DFT results

According to DFT-HSE06, H at an interstitial site in Cd4TeSe3 (Pmm2) has a transition level above valence band (+1/0) of 1.27 eV and a transition level below conduction band (+1/0) of 0.01 eV.
According to r2SCAN with HSE06 band edges, a substitutional Eu impurity at the Ga site in CuPt-ordered GaAlAs2 (R3m) (remark: further charges may be stable) has a transition level above valence band (0/-1) of 1.00 eV and a transition level below conduction band (0/-1) of 0.72 eV.